DFT results

## gas-phase dissociative electron attachment e⁻ + InMe2(SiCl3) → InMe2 + SiCl3⁻
PBE0-D3(BJ)//ωB97X-D3(BJ) results
remark: not checked against measurements
thermodynamic threshold energy at 0 K: -0.06 eV